First-principles data

the gas-phase reaction La(nPr)3 → LaH(nPr)2 + propene
functional: ωB97M-V//PBE0-D3(BJ)
remark: not checked against measurements; the saddle lies below the separated products
ΔH^‡(298 K), single step: 73.8 kJ/mol
one-step free-energy barrier, ΔG‡, at T = 298 K and p = 1 bar: 72 kJ/mol
one-step free-energy barrier, ΔG‡, at T = 500 K and p = 1 bar: 71 kJ/mol
one-step free-energy barrier, ΔG‡, at T = 700 K and p = 1 bar: 69 kJ/mol